Calculated properties

amorphous In-Ga oxide (In:Ga = 1:2), O atom (bonded to 1 In and 2 Ga; 2.94 Å from the defect) at an O vacancy with two H 3.5 and 4.1 Å away (charge 0; as two H on metals; the missing O was bonded to 1 In and 2 Ga; the metals nearest to the vacant site are Ga at 2.0 Å, In at 2.0 Å, Ga at 2.3 Å, In at 3.0 Å and In at 3.5 Å) / DFT-r2SCAN (remark: not checked against measurements; a learned potential made the glass; with the core hole its sign may differ) / initial-state O 1s core-level shift (CLS) from the mean O binding energy in the defect-free film 0.17 eV / change in the atom's initial-state O 1s binding energy on introducing the defect 0.23 eV
amorphous indium zinc oxide with an atomic In:Zn ratio of 5:1, O atom (bonded to 3 In and 1 Zn; 3.49 Å from the defect) at interstitial H (charge -1; as H on metal; nearest metals In at 1.8 Å, In at 1.9 Å, In at 3.0 Å, In at 3.5 Å and Zn at 3.6 Å) / HSE06 on r²SCAN geometries (remark: such values missed their lab check; a learned potential made the glass; usually not the lowest form at this charge) / ¹⁷O quadrupolar coupling constant C_Q 2.73 MHz
4H-CSi (#186), Cl incorporated on the C sublattice complexed with vanadium incorporated on the Si sublattice, 4H polytype, charge +2, spin 1, on the quasi-cubic site of C and the quasi-cubic site of Si, about C3v symmetry, nucleus: Si with 4 C at 1.84 to 1.91 Å, 3.17 Å from the atom with the most spin, mean of 6 alike / DFT-HSE06 (remark: the isotropic part lacks core polarization) / ²⁹Si isotropic hyperfine coupling constant -5.22 MHz / axial spin-dipolar term b of the ²⁹Si A-tensor (A∥ = a_iso + 2b) -0.50 MHz
3C-GaP, Nb_Ga defect, net spin 1 μB at charge +1 and 2 μB at charge 0 / DFT-r2SCAN / mass-weighted atomic displacement between the relaxed +1 and 0 charge states 1.07 amu^½ Å / maximum atomic displacement between charge states +1 and 0 0.04 Å
gas-phase ion-pair formation e⁻ + Y(NH2)(OEt)2 → Y(OEt)2⁺ + NH2⁻ + e⁻ / PBE0-D3(BJ)//ωB97X-D3(BJ) (remark: not checked against measurements) / thermochemical reaction threshold ΔE(0 K) 8.71 eV
NH2/NH-terminated β-Si3N4(0001) (6.0 NH2 nm⁻², 6.0 NH nm⁻²), band of the antisymmetric N-H stretch of weakly hydrogen-bonded NH2 bonded to Si (2 modes per cell) at the reacting site after the step N-H* + SiPh(OMe)3 → N-SiPh(OMe)2* + MeOH, 1.5 nm² cell / r²SCAN+rVV10 (remark: not checked against measurements; the product may have lower forms) / IR intensity per cell with the field normal to the surface 16 km/mol
hydroxylated (-111) face of monoclinic-phase HfO2 bearing 2.3 terminal and 2.3 bridging OH groups per square nanometer, surface Hf atom (bonded to 6 O, and to O of the adsorbate; 1.6 Å below the adsorbate-free surface's top heavy atom) beside the adsorbed product of the step O-AlMeCl* + H2O → O-AlCl(OH)* + CH4 (earlier: AlMe2Cl monomer binds at O-H and loses Me as CH4), coverage 0.76 per nm² / r²SCAN+rVV10 (remark: the product may have lower forms) / distance from Hf to its nearest bonded O neighbour 2.06 Å / largest bonded Hf–O distance 2.28 Å / Hf(surface)-O(adsorbate) bond distance 2.23 Å
a-InGaZnO (In:Ga:Zn = 2:3:1), O atom (of a hydroxyl; neighbours Ga at 1.85 Å (which has 4 O), In at 2.21 Å (6 O); H at 1.000 Å; 1.0 Å from the defect) at interstitial H (charge +1; as a hydroxyl; nearest metals Ga at 2.4 Å, In at 2.6 Å, In at 2.9 Å, Zn at 3.0 Å and Ga at 3.1 Å), 1 eV broadening, energy scale calibrated to ZnO's measured peak / r²SCAN with half a core hole (remark: such values missed their lab check; a learned potential made the glass; includes a lasting rearrangement of the glass) / O K-edge onset energy (σ = 0.25 Mb) 533.64 eV / centroid energy of the O K-edge absorption spectrum between 528 and 548 eV 540.39 eV / O K-edge XANES peak energy (peak 1 of 2) 536.1 eV / O K-edge absorption peak energy (2nd of 2 peaks) 540.4 eV
RuAl(110) with 9.0 F per nm² on its terrace, etch step *RuF4 + *F → RuF5(g) (the Ru is an adatom, and takes F from the terrace), 1.00 nm² cell / r²SCAN+rVV10 (remark: not checked against measurements; r2SCAN+rVV10's magnetism here may be an artefact; the initial surface has a lower form) / energy change to the adsorbed product in its lowest-energy binding mode found 0.49 eV
diamond cubic Si (Fd-3m), Au on Si's site next to interstitial C, net spin 2 μB at charge +1 and 1 μB at charge 0 / DFT-r2SCAN (remark: the same atoms are lower as another defect; the spin is unsure) / mass-weighted atomic displacement between the relaxed +1 and 0 charge states 1.32 amu^½ Å / maximum atomic displacement between charge states +1 and 0 0.08 Å
zircon-type HfO4Si, Sb_Hf defect, charge 0, spin 1/2, about D2d symmetry, nucleus: O with 1 Si at 1.62 Å, 1 Hf at 2.11 Å and 1 Sb at 2.31 Å, 2.31 Å from the atom with the most spin, mean of 4 alike / DFT-HSE06 (remark: this charge is never the stable one) / principal component of A(¹⁷O) with the smallest absolute value -12.8 MHz / intermediate-magnitude principal value of the ¹⁷O hyperfine tensor -12.8 MHz / principal component of A(¹⁷O) with the largest absolute value -39.8 MHz / A_iso^core(¹⁷O) 7.03 MHz
the reaction COH* → CO* + H* on Al-terminated NiAl(100) / rev-vdW-DF2 (remark: not checked against measurements) / reaction energy for separately adsorbed reactants and products -1.31 eV
a-InGaZnO (In:Ga:Zn = 1:1:4), Zn atom (bonded to 4 O; 2.35 Å from the defect) at an O vacancy holding one H (charge -1; as H on metal; the missing O was bonded to 1 In and 2 Zn; nearest metals Zn at 1.6 Å, Zn at 1.8 Å, In at 1.8 Å, Zn at 2.8 Å and In at 2.9 Å) / DFT-r2SCAN (remark: not checked against measurements; a learned potential made the glass; metals trap two of the electrons, and in HSE06 such forms are almost never as stable as charge +1; without the cell's charged background, about 0.2 eV higher per unit of positive charge; with the core hole its sign may differ) / initial-state Zn 1s core-level shift (CLS) from the mean Zn binding energy in the defect-free film -0.30 eV / change in the atom's initial-state Zn 1s binding energy on introducing the defect -0.33 eV
Ni3Si (#221), interstitial Br (Br_i) diffusion, at rest Br takes a site of Si and pushes that atom out, under 1 bar of Br2, as if the solution stayed dilute and no compound formed / RPBE + harmonic transition-state theory on rescaled r²SCAN geometries and vibrations (remark: not checked against measurements; the small cell strains the interstitial, raising its energy; the small cell strains the saddle, raising its energy; one saddle of the network is mostly a move of host atoms, with an assumed prefactor; reaching this path from the most stable site may cost more) / base-10 logarithm of the permeability in atoms per meter per second at 100 °C -87.3 / base-10 logarithm of the permeability in atoms per meter per second at 400 °C -40.6 / base-10 logarithm of the permeability in atoms per meter per second at 800 °C -19.0
N on O's site near the interface of amorphous Al2O3 on amorphous InGaZnO4, 0.4 Å into the amorphous Al2O3 from interface 2, at a site bonded to 2 Al + 2 In / DFT-HSE06 (remark: one site in one model; a metastable level; includes a wider rearrangement of the stack; not converged with the cell's size; an unsure charge correction; this method missed its lab check; includes rebonding) / ΔQ between the relaxed geometries of charge states +4 and +3 12.9 amu^½ Å
HfN (#225), randomly placed Ta atoms on Hf sites, 12.0 per 100 lattice sites, or 24% of the Hf sites / DFT-PBEsol / shortest Ta–Ta distance 2.90 Å / closest Ta···Hf contact 3.03 Å / closest Ta···N contact 2.17 Å / shortest Hf–Hf distance 3.10 Å / closest Hf···N contact 2.17 Å / shortest N–N distance 2.97 Å